When the recoil ejection of HfF4 from the surface of fluorinated monoclinic HfO₂(001) with 7.6 bridging F per nm², then modified by replacing O with 2 F at 0.9 per nm² (kick along the outward normal to the group HfF4 as a whole with ligands that it shared with its neighbours, which has 3 Hf-O and 3 F-Hf bonds to the surface and whose Hf lies 1.70 Å below the highest atom, 1.06 nm² cell at 0 K, one trajectory after a recoil of 12.74 eV) is calculated with r²SCAN molecular dynamics (remark: may be off, as the trajectory didn't conserve energy well), the force pulling the HfF4 back (at 193.33 fs) is 0.41 eV/Å and the force pulling the HfF4 back (at 234.68 fs) is 0.03 eV/Å.